Calculated properties

compound	system	method	remark	result
dimerized Si(100)-(2×1) with one terminal Si-H bond per dimer atom	etch step (*Si)2(*SiH)Si• + SF4(g) → (*Si)2(*SiH)SiF + SF3(g) (the dangling bond taking F from SF4), 1.18 nm² supercell	HSE06-D3(BJ)//r2SCAN+rVV10 with a CCSD(T) cluster correction	not checked against measurements; a structure isn't fully relaxed; its electronic state is in doubt	desorption energy E<sub>des</sub> of the volatile product 0.01 eV
GaN(0001), with three Cl for every four top Ga atoms	etch step *GaCl + *N + HF(g) + HF(g) → *GaCl-F + *N-H + HF(g), where F is shared with Ga and Ga (HF splitting its H-F bond over GaCl and N, with a second HF as the proton's relay), at a site where one N atom starts bonded to Ga at 1.93, Ga at 1.94, Ga at 1.95, Ga at 1.98 Å, 1.05 nm² cell	ωB97M-V//r2SCAN+rVV10	not checked against measurements; a better way to the gas may need less; other bonds change too; the polar slab has an unscreened field; the product isn't quite the equation's	desorption energy of the product molecule 0.06 eV
hydroxylated (001) surface of anatase TiO<sub>2</sub> with 4.7 terminal OH per nm²	etch step *Ti + *OH + HCl(g) → *Ti-Cl + H2O(g) (HCl turning OH into H2O), surface unit cell of 1.28 nm²	rev-vdW-DF2//r2SCAN+rVV10	not checked against measurements; a better way to the gas may need less	desorption energy of the product molecule 1.49 eV
a-SiO<sub>2</sub> surface, OH coverage 4.1 nm⁻²	etch step (*O)2Si(OH)2 + HF(g) + HF(g) → (*O)SiF(OH)2 + *OH + HF(g) (HF breaking the Si-O back bond, with a second HF as the proton's relay), site with one Si atom initially bonded to four O atoms (1.60, 1.63, 1.64, 1.64 Å), 1.45 nm² surface cell	ωB97M-V//r2SCAN+rVV10	not checked against measurements; a better way to the gas may need less; one patch of a glass that a learned potential made; one site of one small amorphous model; the surface is metastable, as it has a lower form	desorption energy of the product molecule 0.27 eV
otherwise bare InAs(110)	reaction C2H5* → H* + C2H4(g) (β-hydride elimination; the group's β H atom goes to a surface As atom that is three or more bonds from its site) at two bonded surface atoms (In-C2H5 and bare As), surface cell area 1.57 nm²	HSE06-D3(BJ)//r2SCAN+rVV10	not checked against measurements	desorption energy E<sub>des</sub> (gaseous product) 0.58 eV
NH<sub>2</sub>- and H-covered AlN(10-10), each outermost Al bearing one NH<sub>2</sub> and each outermost N one H	reaction N-H* + N-Ta(NH2)4* → (N)2Ta(NH2)3* + NH3 (condensation; following N-H* + TaCl5 → N-TaCl4* + HCl and then N-TaCl4* + NH3 → N-TaCl3(NH2)* + HCl and then N-TaCl3(NH2)* + NH3 → N-TaCl2(NH2)2* + HCl and then N-TaCl2(NH2)2* + NH3 → N-TaCl(NH2)3* + HCl and then N-TaCl(NH2)3* + NH3 → N-Ta(NH2)4* + HCl; the grafted Ta is bonded to one N of the surface), surface cell area 0.93 nm²	rev-vdW-DF2//r2SCAN+rVV10	not checked against measurements; a surface group had already gained or lost an atom, unlike in the equation; the starting fragment isn't quite the equation's	desorption energy E<sub>des</sub> (gaseous product) 0.90 eV
pristine GaSb(110)	etch step *Ga + *SbH2 + HCl(g) → *Ga-Cl + SbH3(g) (HCl turning SbH2 into SbH3; once the site has reacted with 2 HCl), 1.58 nm² supercell	r2SCAN+rVV10	not checked against measurements; a better way to the gas may need less	desorption energy E<sub>des</sub> of the volatile product 0.80 eV
amorphous AlOF	ligand transfer F* + SiHCl(CH3)2 → H* + SiFCl(CH3)2, which hands H to a top Al atom (originally bonded to 4 F and 2 O), 1.39 nm² cell	ωB97M-V//r2SCAN+rVV10	not checked against measurements; includes a rearrangement after desorption; one site of one small amorphous model; the starting site has a lower form	desorption energy of the product molecule -0.08 eV